Computed values

## Al3 C5 Hf3 [P6_3/mmc]
vdW-DF-C09 results
electronic density of states near the Fermi level (within about 0.4 eV): 0.083 states/eV per atom